Calculated properties

Compound & Space group & Method & Theoretical band gap [eV] \\
\hline
Ti2Na2O5 & C2/m, #12 & HSE06 & 4.9 \\
Mg2Te3O8 & C2/c & an optimally tuned hybrid with spin-orbit coupling & 5.6 \\